Simulation summary

compound	symmetry	measured	method	result
Zr4O2N3	No. 166	-	r2SCAN	density 6.76 g/cm3; energy relative to the most stable decomposition products 129 meV/atom; cohesive energy (E_coh) 7.18 eV atom⁻¹; D(EF) 0.33 per eV per atom
YBi3O6	No. 146	-	SCAN	density 7.95 g/cm3
HgOS	No. 1	-	r²SCAN+rVV10	density 7.18 g/cm3; energy relative to the most stable decomposition products 32 meV/atom; cohesive energy (E_coh) 2.96 eV atom⁻¹
tricopper antimonide (Cu3Sb)	No. 147	-	r2SCAN	density 7.88 g/cm3; energy relative to the most stable decomposition products 106 meV/atom; cohesive energy (E_coh) 3.45 eV atom⁻¹; D(EF) 0.36 per eV per atom
MgPdBi	No. 194	-	r²SCAN+rVV10	density 9.06 g/cm3; energy relative to the most stable decomposition products 221 meV/atom; cohesive energy (E_coh) 3.20 eV atom⁻¹; D(EF) 0.37 per eV per atom
Lu12Zr10GeSiO42	No. 8	-	r2SCAN	density 6.23 g/cm3; energy relative to the most stable decomposition products 122 meV/atom
ThMnRh2	No. 225	-	r2SCAN	density 10.97 g/cm3; energy relative to the most stable decomposition products 136 meV/atom; cohesive energy (E_coh) 5.62 eV atom⁻¹; D(EF) 0.51 per eV per atom
Na2CdGeO4	Pc	-	r2SCAN	density 4.21 g/cm3; energy relative to the most stable decomposition products 0 meV/atom; cohesive energy (E_coh) 4.08 eV atom⁻¹
RbCuF3	Pm-3m	-	r2SCAN	density 5.06 g/cm3; cohesive energy (E_coh) 3.80 eV atom⁻¹; D(EF) 0.20 per eV per atom
Sc5ZrN4	No. 194	-	r²SCAN+rVV10	density 4.46 g/cm3; energy relative to the most stable decomposition products 37 meV/atom; cohesive energy (E_coh) 6.40 eV atom⁻¹; D(EF) 0.39 per eV per atom
La2NiSi	No. 26	-	r2SCAN	density 6.26 g/cm3; energy relative to the most stable decomposition products 38 meV/atom; cohesive energy (E_coh) 4.86 eV atom⁻¹; D(EF) 0.57 per eV per atom
Ga(OH)2Cl	P1	-	r2SCAN	density 3.26 g/cm3; energy relative to the most stable decomposition products 24 meV/atom; cohesive energy (E_coh) 3.81 eV atom⁻¹
Ca4Ni4CrO3(PO4)(P2O7)3	P1	-	r²SCAN+U	density 3.64 g/cm3; energy relative to the most stable decomposition products 33 meV/atom
W2ReGa	P4/nmm	-	r2SCAN	density 17.11 g/cm3; energy relative to the most stable decomposition products -4 meV/atom; cohesive energy (E_coh) 6.64 eV atom⁻¹; D(EF) 0.26 per eV per atom
Ta2Ru4SnGe	No. 141	-	r2SCAN	density 12.98 g/cm3; energy relative to the most stable decomposition products 38 meV/atom; cohesive energy (E_coh) 6.39 eV atom⁻¹; D(EF) 0.33 per eV per atom
Nb4Pt4In3Ga	P-43m	-	PBEsol	density 11.18 g/cm3; energy relative to the most stable decomposition products 88 meV/atom
YIr4B4	No. 86	-	r2SCAN	density 13.07 g/cm3; energy relative to the most stable decomposition products -16 meV/atom; cohesive energy (E_coh) 7.00 eV atom⁻¹; D(EF) 0.24 per eV per atom
YRu2Si2	No. 139	-	r2SCAN	density 6.97 g/cm3; energy relative to the most stable decomposition products -171 meV/atom; cohesive energy (E_coh) 6.18 eV atom⁻¹; D(EF) 0.42 per eV per atom
BaNd2Co2Si2	No. 139	-	r²SCAN+rVV10	density 5.69 g/cm3; energy relative to the most stable decomposition products 42 meV/atom; D(EF) 0.30 per eV per atom
Ti2Sn2F15	No. 1	-	r²SCAN+U+rVV10	density 3.48 g/cm3; energy relative to the most stable decomposition products 51 meV/atom
Nd2MgAg2	No. 127	-	r2SCAN	density 6.69 g/cm3; energy relative to the most stable decomposition products 6 meV/atom; D(EF) 0.91 per eV per atom
rock-salt SrO	Fm-3m	density = 4.99 g/cm³ (cubic, single crystal, 300 K), cohesive energy = 1002 kJ/mol (heats of formation)	r2SCAN	density 5.01 g/cm3; energy relative to the most stable decomposition products -830 meV/atom; cohesive energy (E_coh) 5.29 eV atom⁻¹
NiIr2Zn2Ge2	P4/mmm	-	r2SCAN	density 12.00 g/cm3; energy relative to the most stable decomposition products 105 meV/atom; cohesive energy (E_coh) 4.44 eV atom⁻¹; D(EF) 0.40 per eV per atom
HfW2O8	P-3m1	-	r²SCAN+U	density 6.09 g/cm3; energy relative to the most stable decomposition products 52 meV/atom